Simulation summary

Crystal & Symmetry & Case & Method & Result \\
\hline
ordered Mg0.5Cd0.5Se & P-4m2 & Se self-interstitial & r2SCAN+rVV10 with HSE06 band edges & PL band width W(300 K) for electron capture by the +1 state 0.32 eV \\
Bi3SbO7 & P-1 & Cr incorporated on the Sb sublattice, on the 1a site, fractional coordinates 0, 0, 0 & r2SCAN with HSE06 band edges & PL band width W(300 K) for electron capture by the -1 state 0.61 eV \\